DFT results

[PBEsol ΔSCF on r2SCAN+rVV10 geometries] bare Pnma-NiSi(010) (shortest cell edge along b), surface Ni atom (bonded to 5 Si, and to Al of the adsorbate; 0.1 Å below the adsorbate-free surface's top heavy atom) beside intact adsorbed AlEt3, θ = 0.89 nm⁻² (remark: its lab check passed, but had no case like this; the thin slab distorts; the surface is metastable, as it has a lower form; at best metastable, as a reacted form is lower): core-level Ni 2p3/2 binding-energy shift (relative to the substrate's own line) = -0.53 eV